Computed values

Calculations on Mn on Ga's site next to interstitial H in wurtzite GaN (space group P63mc) (charge +1, spin 2, about Cs symmetry, nucleus: Ga with 4 N at 1.94 to 1.97 Å, 3.34 Å from the atom with the most spin, mean of 2 alike) with DD-PBE0 on HSE06 geometries (remark: the isotropic part lacks core polarization) yield an isotropic ⁶⁹Ga hyperfine coupling a of 22.0 MHz and an axial ⁶⁹Ga hyperfine coupling b (A∥ = a + 2b) of 1.25 MHz.

Calculations on the etch step *Ga + *SbH2 + HBr(g) → *Ga-Br + SbH3(g) (HBr turning SbH2 into SbH3; once the site has reacted with 2 HBr) on uncovered GaSb (110) crystal face (1.58 nm² cell) with HSE06-D3(BJ)//r2SCAN+rVV10 (remark: not checked against measurements; a higher saddle may lie on the way; the barrier may be largely the molecule's release from another site; the saddle covers only a later part of the step) yield an activation barrier (from the adsorbed state) of 0.72 eV and a transition-state energy (relative to the separated reactants) of 0.10 eV.